Computed values

## LiZrNbAu in Pmm2
PBE results
mean density of states in a window of roughly ±0.2 eV centred on EF: 0.861 states/eV per atom

## Mg2Zn2SeTe3 in Pm, +2% biaxial strain in the (001) plane
B3LYP results
calculated band gap: 2.0 eV

## CdMn2O4 (cadmium manganite) in Fddd
WC results
remark: doubtful
hole effective mass mh* harmonically averaged over directions: 1.756 m_0

## ordered In0.5Al0.5N in P3m1, +1% biaxial strain in the (0001) plane
PBE0 results
calculated band gap: 2.6 eV
measured: In0.5Al0.5N (alloy, wurtzite, P63mc): optical gap = 2.56 eV (film, sputtered on sapphire, degenerate n-type 10^20-10^21 cm-3, Burstein-Moss shifted)

## ordered Zr0.5Ti0.5V2Si6 in P2, +1.5% shear strain between [100] and [010]
vdW-DF-cx results
mean density of states in a window of roughly ±0.4 eV centred on EF: 0.369 states/eV per atom
strain-induced change in total energy: 1.092 meV/atom
shear stress: 1.737 GPa

## ordered In0.5Ga0.5AlSe3 in Cm, -1.2% biaxial strain in the (001) plane
GLLB-SC results
CBM effective mass: 0.31 m_0

## Sc2In3GaN6 in Cm, +2.4% biaxial strain in the (001) plane
PET-MAD-S 1.6 (machine-learned potential) results
strain-induced change in total energy: 13.23 meV/atom
average in-plane normal stress (+ tensile, − compressive): 6.019 GPa

## CdCoO2 in P-4m2, -0.5% uniaxial strain along [110]
PBEsol results
net magnetic moment μ: 0.0 μB/atom

## Hf2Zr3O10 in I4/mmm, +0.75% biaxial strain in the (001) plane
PBE results
CBM effective mass: 0.93 m_0

## B1 lead telluride, +1% biaxial strain in the (001) plane
WC results
strain-induced change in total energy: 2.632 meV/atom
average in-plane normal stress (+ tensile, − compressive): 1.237 GPa

## Cs2TiF6 (cesium hexafluorotitanate) in P-3m1, -1.5% biaxial strain in the (0001) plane
r²SCAN+rVV10 results
calculated band gap: 5.5 eV

## ordered K0.5Na2Li0.5Sb in R-3m
PBEsol results
calculated density: 2.685 g/cc
mean NN distance: 3.017 Å
unit cell dimension a: 5.350 Å
unit-cell edge length c: 28.55 Å
average of the 2 shortest interatomic distances from the Li site: 2.622 Å

## scheelite zirconium germanate, +2.25% uniaxial strain along [001], other dimensions held
PBEsol results
mean NN distance: 1.844 Å
minimum first-shell distance around O: 1.786 Å
maximum first-shell O–neighbour separation r_max: 1.786 Å

## KYHg2Cl8 in Cm
PBE results
remark: doubtful: it includes the strain energy of another functional's geometry
enthalpy of formation: -1.4 eV per atom

## layered perovskite Li2SrTa2O7 in I4/mmm
r2SCAN results
hole effective mass mh* harmonically averaged over directions: 1.522 m_0

## GeBiSb3S7 in P3m1, at 0.5 GPa
r²SCAN+rVV10 results
volume: 24 A^3/atom

## GeC (germanium carbide), two-dimensional crystal, +1.6% uniaxial strain along a shortest lattice vector
PBE results
calculated lowest direct band-gap energy E_dir: 2.087 eV

## wurtzite Si0.5Ge0.5 in P6_3mc, +2.4% biaxial strain in the (0001) plane
LDA results
wavenumber of the lowest-lying optical phonon at the Brillouin zone centre (negative if imaginary): 69.79 1/cm

## Ge3Sc2Se3Te3 in C2/m
PBE results
remark: doubtful: the gap is so narrow that the bands may be inverted
CBM effective mass: 0.60 m_0

## Co3PO4F3 in R3
PBE results
calculated density: 3.329 g/cc
mean NN distance: 1.772 Å
unit cell dimension a: 11.92 Å
unit-cell edge length c: 4.000 Å
average of the 4 shortest interatomic distances from the Co site: 2.030 Å

## α-chromia, -2% biaxial strain in the (10-10) plane
r2SCAN results
remark: doubtful
hole effective mass mh* harmonically averaged over directions: 2.917 m_0

## MgRuO3 in R-3
PBE results
mean density of states in a window of roughly ±0.2 eV centred on EF: 0.369 states/eV per atom
near-EF spin polarization: -94.24 %
maximum site-projected spin moment: 1.514 μB

## W2NbReS8 in P3m1
rev-vdW-DF2 results
calculated band gap: 0.0 eV

## NiV2 in Fm-3m
PBE results
wavenumber of the lowest-lying optical phonon at the Brillouin zone centre (negative if imaginary): 218.0 1/cm